Calculated properties

Ti4AgIn [Cmmm] | r2SCAN meta-GGA | ρλ figure of merit along the worst transport axis 23.7 ×10⁻¹⁶ Ω m²
NbVW6 [P4/mmm] | r2SCAN meta-GGA | ρλ figure of merit along the worst transport axis 9.92 ×10⁻¹⁶ Ω m²
Ca2CuRhN2 [Pmmm] | r2SCAN meta-GGA | ρλ figure of merit along the worst transport axis 267 ×10⁻¹⁶ Ω m²
Hf3TcRu2 [P4/mmm] | r2SCAN meta-GGA | ρλ figure of merit along the worst transport axis 17.1 ×10⁻¹⁶ Ω m²
Zr2Nb2Pd [I4/mmm] | r2SCAN meta-GGA | ρλ figure of merit along the worst transport axis 15.7 ×10⁻¹⁶ Ω m²
Pd2AgGa8 [C2/m] | r2SCAN meta-GGA | ρλ figure of merit along the worst transport axis 20.8 ×10⁻¹⁶ Ω m²
LuRhIn5 [P4/mmm] | r2SCAN meta-GGA | ρλ figure of merit along the worst transport axis 23.0 ×10⁻¹⁶ Ω m²
CaZrRuO6 [P-31c] | r2SCAN meta-GGA | ρλ figure of merit along the worst transport axis 84.6 ×10⁻¹⁶ Ω m² | spin polarisation of the current 100 %